DFT results

compound	functional	shift of the vacuum level caused by the 2D overlayer [eV]
single-layer SnSe2/Cd (10-10) interface	r²SCAN+rVV10	0.986
monolayer SnS on Cd(10-10)	r²SCAN+rVV10	-0.147